DFT results

According to rev-vdW-DF2, MoPt3SSe4Te3 (Pm) (remark: doubtful: the cell and its end members may not have kept one structure) has an E_mix (ref. Mo4SSe4Te3 and Pt4SSe4Te3, both Pm) of 84.04 meV atom⁻¹.